Simulation summary

Formula & Symmetry & Case & Method & Calculated smallest direct gap [eV] & experimental value \\
\hline
Mg4Se3S & Pm-3m & shear strain of +3.6% between the [001] and [110] directions & GW (G0W0 from PBE) & 2.791 & - \\
rhombohedral GeTe & - & - & HSE06@PBE & 0.750 & - \\
wurtzite ZnSe & P6_3mc & - & PBE & 1.197 & band gap = 2.8 eV (wurtzite, 0 K, direct) \\
MgCdTe2 & R3m & - & vdW-DF-cx & 1.322 & - \\